DFT results

compound; space group; case; method; result
In2Ga2AlAs4P; No. 8; -; SevenNet-l3i5 (machine-learned potential); average volume per atom 25.3 Å^3/atom
Cd2HgS2Se; No. 156; (11-20) surface plane, 4.3 Å film; PET-MAD-S 1.6 (machine-learned potential); surface energy 0.29 J/m^2
HfN; P63/mmc; (10-10) surface, 10.9 Å film; vdW-DF2; N(E) within ~0.2 eV of E_F 0.373 states/eV per atom
W2MoSi6; No. 69; Ge-on-Si substitution (next to 3 Mo, 5 Si and 2 W), 1 in 18; PET-OMAD-S (machine-learned potential); substitution energy 0.67 eV